Calculated properties

With PBE+D3(BJ), we obtain for a sheet of WSSe (R3m) (1 layer) (remark: doubtful) an electron affinity of 3.24 eV.
With DFT (PBEsol), we obtain for hexagonal SnGe (P6_3mc) a lattice constant a of 4.311 Å and a lattice constant c of 7.092 Å.
With PET-MAD-S 1.6 (machine-learned potential), we obtain for orthorhombic Zn3Ag (Imm2) a formation energy of -0.05 eV per atom. When Zn3Ag (P63/mmc) is measured, the formation enthalpy is -21.8 kJ/mol (298 K).
With MACE-MPA-0 (machine-learned potential), we obtain for monoclinic YGaSc2Al2N6 (C2) a volume of 10.8 Å³ per atom.